Simulation summary

* (100)-oriented Ca2Pd2Sr surface (P4/mbm, no. 127), 15.8 Å film: r2SCAN+SOC specific surface energy 0.7 J m-2
* (11-20)-oriented Al5As2P2Sb surface (R3m, no. 160), 6.0 Å film: hybrid DFT (HSE06) specific surface energy 0.8 J m-2
* ScCuGe (P-62m), (10-10) surface, 5.6 Å film: hybrid DFT (HSE06) (remark: doubtful: it includes the strain energy of another functional's geometry) specific surface energy 1.8 J m-2
* (0001)-oriented Te surface (P3121, no. 152), 9.9 Å film: DFT (LDA) specific surface energy 0.6 J m-2